## Zr3SnN2 (P63/mmc)
r²SCAN results
ε2^inter(0.5 eV): 44
ε2^inter(0.75 eV): 47
ε2^inter(1 eV): 38
ε2^inter(1.25 eV): 35
ε2^inter(1.5 eV): 39
ε2^inter(2 eV): 27